Simulation summary

transition-state theory on r2SCAN+rVV10 gives the reaction Hf(NMe2)4 → C8H23HfN4* + H* (by C-H scission; Hf(NMe2)4 = tetrakis(dimethylamido)hafnium) at a full inhibitor layer of (dimethylamino)trimethylsilane (bound by SiMe3(NMe2) → SiC5H14N* + ½ H2; 1.9 per nm²) on bare Ru(0001) (1.57 nm² cell, gas at 10 Pa) (remark: not checked against measurements; the inhibitors move aside, over an unknown barrier; with estimated vibrations) a Arrhenius activation energy of the reaction from the adsorbed state (250 °C) of 0.75 eV, a log10 of the prefactor of the reaction from the adsorbed state in s⁻¹ (250 °C) of 8.6, a log10 of the rate constant of the reaction from the adsorbed state in s⁻¹ (250 °C) of 1.4, a log10 of the reverse rate constant in s⁻¹ (250 °C) of 5.8 and a log10 of the reaction probability per collision (250 °C) of -12.0. transition-state theory on r2SCAN+rVV10 predicts that the reaction [CH3O3S]* + Ru(tmm)(CO)3 → [CH3O3S]Ru(tmm)(CO)2* + CO (Ru(tmm)(CO)3 = tricarbonyl(trimethylenemethane)ruthenium) at a full inhibitor layer of methanesulfonic acid (bound by MeSO3H → CH3SO3* + ½ H2; 5.4 per nm²), less one molecule per cell, on bare Cu(111) (1.48 nm² cell, gas at 10 Pa) (remark: not checked against measurements; the reference layer relaxed to a lower form; with estimated vibrations) has a Arrhenius activation energy of the reaction from the adsorbed state (250 °C) of 1.74 eV, a log10 of the prefactor of the reaction from the adsorbed state in s⁻¹ (250 °C) of 13.0, a log10 of the rate constant of the reaction from the adsorbed state in s⁻¹ (250 °C) of -3.7, a log10 of the reverse rate constant in s⁻¹ (250 °C) of 7.8, a Arrhenius activation energy of desorption of the gaseous product (250 °C) of 0.31 eV and a log10 of the prefactor of desorption of the gaseous product in s⁻¹ (250 °C) of 14.0. transition-state theory on ωB97M-V//r2SCAN+rVV10 gives the reaction O-H* + HfCp(OMe)3 → O-Hf(C5H5)(OMe)2* + MeOH (HfCp(OMe)3 = (cyclopentadienyl)trimethoxohafnium) on amorphous Al2O3 with 7.2 OH per nm² (1.11 nm² cell, gas at 10 Pa) (remark: r2SCAN+rVV10 missed its lab check on sticking probabilities; a lower path may exist; one patch of a glass that a learned potential made; the slab has a lower form) a Arrhenius activation energy of the reaction from the adsorbed state (250 °C) of 0.23 eV, a log10 of the rate constant of the reaction from the adsorbed state in s⁻¹ (250 °C) of 9.5, a log10 of the reverse rate constant in s⁻¹ (250 °C) of 11.2 and a log10 of the reaction probability per collision (250 °C) of 0.0. transition-state theory on ωB97M-V//r2SCAN+rVV10 predicts that the reaction [C4H9O3P]H* + HfCl4 → [C4H9O3P]HfCl3* + HCl at a full inhibitor layer of butylphosphonic acid (bound by BuPO3H2 + OH* → PC4H10O3* + H2O; 3.4 per nm²) on amorphous SiO2 with 4.1 OH per nm² (1.45 nm² cell, gas at 10 Pa) (remark: not checked against measurements; an unconfirmed saddle; one patch of a glass that a learned potential made; the slab has a lower form; with estimated vibrations) has a Arrhenius activation energy of the reaction from the adsorbed state (250 °C) of 0.97 eV, a log10 of the rate constant of the reaction from the adsorbed state in s⁻¹ (250 °C) of 3.8 and a log10 of the reaction probability per collision (250 °C) of 0.0. transition-state theory on optB88-vdW//r2SCAN+rVV10 gives the reaction [C4H4N]* + Ru(tmm)(CO)3 → [C4H4N]Ru(tmm)(CO)2* + CO (Ru(tmm)(CO)3 = tricarbonyl(trimethylenemethane)ruthenium) at a full inhibitor layer of pyrrole (bound by pyrrole → C4H4N* + ½ H2; 3.9 per nm²) on bare TiN(100) slab (supercell area 1.78 nm², p_gas = 10 Pa) (remark: not checked against measurements; a higher saddle may lie on the way; from a constrained structure, not a true saddle; with estimated vibrations) a Arrhenius activation energy of the reaction from the adsorbed state (250 °C) of 2.57 eV, a log10 of the rate constant of the reaction from the adsorbed state in s⁻¹ (250 °C) of -11.7 and a log10 of the reaction probability per collision (250 °C) of -20.3. transition-state theory on HSE06-D3(BJ)//r2SCAN+rVV10 gives the reaction O-H* + Hf(NMe2)4 → O-Hf(NMe2)3* + HNMe2 (Hf(NMe2)4 = tetrakis(dimethylamido)hafnium) at a full inhibitor layer of bis(dimethylamino)dimethylsilane (bound by SiMe2(NMe2)2 + H* → SiC4H12N* + C2H7N; 2.0 per nm²) on β-Si3N4(0001) with 6.0 OH/nm² and 6.0 NH/nm² (supercell area 1.50 nm², p_gas = 10 Pa) (remark: not checked against measurements; a higher saddle may lie on the way; from a constrained structure, not a true saddle; the slab has a lower form; with estimated vibrations) a Arrhenius activation energy of the reaction from the adsorbed state (250 °C) of 2.37 eV, a log10 of the rate constant of the reaction from the adsorbed state in s⁻¹ (250 °C) of -10.5 and a log10 of the reaction probability per collision (250 °C) of -24.3. transition-state theory on optB88-vdW//r2SCAN+rVV10 predicts that the reaction HfCp(NMe2)3 → C11H22HfN3* + H* (by C-H scission; HfCp(NMe2)3 = (cyclopentadienyl)tris(dimethylamido)hafnium) at a full inhibitor layer of acetylacetone (enol) (bound by Hacac → C5H7O2* + ½ H2; 2.7 per nm²), less one molecule per cell, on clean (110) facet of W (supercell area 1.48 nm², p_gas = 10 Pa) (remark: not checked against measurements; with estimated vibrations) has a Arrhenius activation energy of the reaction from the adsorbed state (250 °C) of 1.19 eV, a log10 of the rate constant of the reaction from the adsorbed state in s⁻¹ (250 °C) of 1.6, a log10 of the reverse rate constant in s⁻¹ (250 °C) of 2.9 and a log10 of the reaction probability per collision (250 °C) of -3.5. transition-state theory on ωB97M-V//r2SCAN+rVV10 predicts that the reaction O-[C6H11]* + Hf(NMe2)4 → O-Hf(NMe2)3* + [C6H11]NMe2 (Hf(NMe2)4 = tetrakis(dimethylamido)hafnium) at a full inhibitor layer of 3-hexyne (bound by hexyne + H* → C6H11*; 2.5 per nm²) on amorphous HfO2 with 6.7 OH per nm² (1.19 nm² cell, gas at 10 Pa) (remark: not checked against measurements; an unconfirmed saddle; one patch of a glass that a learned potential made; with estimated vibrations) has a Arrhenius activation energy of the reaction from the adsorbed state (250 °C) of 1.28 eV, a log10 of the rate constant of the reaction from the adsorbed state in s⁻¹ (250 °C) of -3.4, a log10 of the reverse rate constant in s⁻¹ (250 °C) of -1.7 and a log10 of the reaction probability per collision (250 °C) of -15.3. transition-state theory on rev-vdW-DF2//r2SCAN+rVV10 gives the reaction Mo(PhEt)2 → Mo(PhEt)* + PhEt* (Mo(PhEt)2 = bis(ethylbenzene)molybdenum) on bare Pt(111) (1.07 nm² cell, gas at 10 Pa) (remark: this method missed its lab check on sticking probabilities; crowded by its periodic images; from a constrained structure, not a true saddle; its electronic state is in doubt; the adsorbed molecule has a nearly broken bond; with estimated vibrations) a Arrhenius activation energy of the reaction from the adsorbed state (250 °C) of 0.79 eV and a log10 of the rate constant of the reaction from the adsorbed state in s⁻¹ (250 °C) of 7.8. transition-state theory on rev-vdW-DF2//r2SCAN+rVV10 predicts that the reaction Mo(CO)6 → Mo(CO)5* + CO* at a full inhibitor layer of hexanethiol (bound by HexSH → C6H13* + S* + ½ H2; 2.6 per nm²) on clean (110) facet of Mo (supercell area 1.54 nm², p_gas = 10 Pa) (remark: not checked against measurements; from a constrained structure, not a true saddle; other bonds change too; the inhibitors move aside, over an unknown barrier; the top may be a constrained point on the way into the layer; with estimated vibrations) has a Arrhenius activation energy of the reaction from the adsorbed state (250 °C) of 0.67 eV, a log10 of the rate constant of the reaction from the adsorbed state in s⁻¹ (250 °C) of 4.4, a log10 of the reverse rate constant in s⁻¹ (250 °C) of -0.2 and a log10 of the forward rate per site in s⁻¹, ignoring the reverse reaction (250 °C) of -4.3. transition-state theory on optB88-vdW//r2SCAN+rVV10 predicts that the reaction OH* + BuPO3H2 → O2P(OH)Bu* + H2O (BuPO3H2 = butylphosphonic acid) on amorphous WO3 slab with a surface OH density of 4.1 per nm², modeling the native oxide on tungsten (supercell area 1.46 nm², p_gas = 10 Pa) (remark: r2SCAN+rVV10 missed its lab check on sticking probabilities; an upper limit; from a constrained structure, not a true saddle; one patch of a glass that a learned potential made; with estimated vibrations) has a Arrhenius activation energy of the reaction from the adsorbed state (250 °C) of 1.08 eV, a log10 of the rate constant of the reaction from the adsorbed state in s⁻¹ (250 °C) of 1.6 and a log10 of the reaction probability per collision (250 °C) of -1.5.